DFT results

r2SCAN run on CdHg4ZnSe6(010) surface (Cm), t_film = 19.2 Å (remark: doubtful: it includes the strain energy of another functional's geometry) finished: γ_surf = 0.19 J/m²
PBE run on Mn2STe(11-20) surface (R3m), t_film = 6.3 Å finished: γ_surf = 0.31 J/m²
LDA run on Ti2CoCu(010) surface (P2_1/m), t_film = 7.5 Å finished: γ_surf = 2.42 J/m²
r2SCAN run on SrSnS3(010) surface (Pnma), t_film = 3.9 Å finished: γ_surf = 0.24 J/m²